Simulation summary

r2SCAN-D4//ωB97X-D3(BJ) run on gaseous As2, name: diarsenic (remark: this method's mean absolute error is over its lab check's limit) finished: vertical ionization energy = 9.75 eV
rev-vdW-DF2 run on BH2OC(CF3)(CHC(CF3)(O))* → hfac* + BH2* on Ir(211), hfac: hexafluoroacetylacetonate (remark: this method missed its lab check; a lower path, on which other bonds change too, may exist; the barrier may be far too high, as the path may not begin at the reactant's lowest pose; further bonds break past the saddle) finished: energy of the transition state relative to the gas-phase reactant = -1.94 eV
HSE06 (relaxed in HSE06) run on substitutional F on the O site in amorphous In-Ga-O (In:Ga = 1:2), at an O position whose bonds measured 1.89 and 2.10 Å to Ga and 2.21 and 2.24 Å to In before the defect was created (remark: a learned potential made the glass; not checked against measurements; one site in one model) finished: reaction energy of filling the O vacancy (negative if favourable) (from ½F2, charge 0 when empty and +1 when filled, Fermi level at the conduction band minimum) = -4.60 eV, reaction energy of filling the O vacancy (negative if favourable) (from ½F2, charge +2 when empty and +1 when filled, Fermi level at the conduction band minimum) = -4.32 eV
HSE06 + transition-state theory with a kT/h prefactor run on •Si≡Si3 defect near the SiO2/Si(001) interface in model 3, 0.8 Å into the Si from interface 2, total charge +1, reaction: Si-H + H on an anion → bare Si + H2 (remark: one path at one site in one model; the H2 is bound to the site; the reactants have a lower arrangement; this method missed its lab check) finished: log10 of the zero-point-corrected forward rate per second (at 125 °C) = 10.7, log10 of the zero-point-corrected forward rate per second (at 400 °C) = 11.9
LDA on r2SCAN+rVV10 geometries run on unsupported 6-cation-layer (100) slab cleaved from ferroelectric o-HfO2 (Pca21), polar axis c, 1×2 cell, bare, doped with 2 N for O and 1 O vacancy per 51 Å² cell, dopants in the middle layers (remark: not checked against measurements; the doped film is only metastable) finished: solution energy (taking up NH3 and giving off H2O) = 3.244 eV per N, magnitude of the change on doping in the vacuum-level step = 0.13 eV
transition-state theory on optB88-vdW//r2SCAN+rVV10 run on clean (100) surface of TiN, reaction [CH3O]* + Ru(tmm)(CO)3 → [CH3O]Ru(tmm)(CO)2* + CO (Ru(tmm)(CO)3 = tricarbonyl(trimethylenemethane)ruthenium) at a full inhibitor layer of trimethoxy(propyl)silane (bound by Si(nPr)(OMe)3 → SiC5H13O2* + CH3O*; 1.7 per nm²), 1.78 nm² supercell, gas pressure 10 Pa (remark: not checked against measurements; from a constrained structure, not a true saddle; its electronic state is in doubt; the constraint may raise the top; the separated products may be too high; with estimated vibrations) finished: log10 of the net rate per site in s⁻¹, ignoring competing reactions (150 °C) = -21.6, log10 of the net rate per site in s⁻¹, ignoring competing reactions (250 °C) = -17.6, log10 of the net rate per site in s⁻¹, ignoring competing reactions (350 °C) = -14.8
RPBE on r2SCAN geometries run on Ta-site Zr in amorphous Ru50Ta50, avg. over sites (remark: not checked against measurements; a learned potential made the glass; only 2 sites gave a value; sites were chosen for an easy hop of the host's atom) finished: binding energy to a neighbouring Ta vacancy (positive if they attract) = 0.24 eV, barrier to hop into a neighbouring Ta vacancy = 0.47 eV
HSE06 run on interstitial H near the interface of SiO2 on the polar faces of 4H-SiC, 0.3 Å into the amorphous SiO2 from interface 2, the C face, (000-1), of 4H-SiC against SiO2, bonded to 1 C + 1 Si at charge +1, bonded to 1 Si at charge -1 (remark: one site in one model; not converged with the cell's size; its depth differs with its charge; this method missed its lab check) finished: transition level above valence band of 4H-SiC (0/-1) = 2.02 eV, transition level below conduction band of 4H-SiC (0/-1) = 1.12 eV, transition level above valence band of amorphous SiO2 (0/-1) = 4.35 eV, transition level below conduction band of amorphous SiO2 (0/-1) = 3.12 eV
binary-encounter-Bethe (BEB) theory on Hartree-Fock orbitals with an ωB97M-V threshold run on gaseous Ta(NtBu), name: (tert-butylimido)tantalum (remark: not checked against measurements; its ionization threshold is unsure; Hartree-Fock's electronic state may differ from DFT's) finished: electron-impact ionization rate coefficient (Maxwellian electrons, kT = 2 eV) = 1.5e-15 m³/s, electron-impact ionization rate coefficient (Maxwellian electrons, kT = 3 eV) = 7.7e-15 m³/s, electron-impact ionization rate coefficient (Maxwellian electrons, kT = 5 eV) = 3.6e-14 m³/s, electron-impact ionization rate coefficient (Maxwellian electrons, kT = 10 eV) = 1.5e-13 m³/s
PBE0-D3(BJ) run on gas-phase reaction Lu(OtBu)3 → Lu(OtBu)2 + OtBu finished: Lu-O distance to the leaving ligand in the reactant = 1.989 Å, total Wiberg-Mayer bond order to the leaving ligand = 0.92, relaxed force constant of the bond that breaks = 322 N/m, Bader charge on the leaving ligand in the reactant = -0.74 e, electronic dissociation energy to unrelaxed fragments = 448 kJ/mol
r2SCAN+rVV10 run on HfI4 adsorbate on non-crystalline SiO2 with an areal density of 4.1 Si-CH3 groups per nm², coverage 0.69 per nm², reacted: split into HfI3 (on O) and I (on Si), 1 Hf-I bond opened (remark: not checked against measurements; one small patch, and a learned potential made the glass; other products may be lower) finished: reactive adsorption energy from the gas (negative if exothermic) = -1.15 eV
r2SCAN run on polar Pca2₁ Hf0.5Zr0.5O2 containing Al on 6.25% of cation sites together with compensating O-site vacancies on 1.56% of O sites, epitaxially strained to the (111) plane of the polar phase at -1% biaxial strain, in its own lowest-energy orientation, single Hf15Zr15Al2O63 SQS (remark: not checked against measurements) finished: energy relative to the polar Pca21 film = 0.0 meV per formula unit